MgLaAgIn (space group F-43m)
functional: PET-OMAD-S (machine-learned potential)
lowest optical-branch frequency at the BZ center (negative for an imaginary mode): 68.56 cm⁻¹

Ti2ZnSn (space group P4/mmm, tetragonal), in the unit cell of Ti2ZnAl
functional: r2SCAN
room-temperature resistivity: 23.8 micro-ohm cm